DFT results

Calculations on H2 adsorbed on amorphous SiO2 with 4.1 OH nm⁻² after the reaction O-H* + MoO2Br2 → O-MoO2Br* + HBr (supercell area of 1.45 nm²) with rev-vdW-DF2//r²SCAN+rVV10 (remark: not checked against measurements; one patch of a glass that a learned potential made; the slab has a lower form) yield a molecular adsorption energy (negative if bound) of -0.15 eV.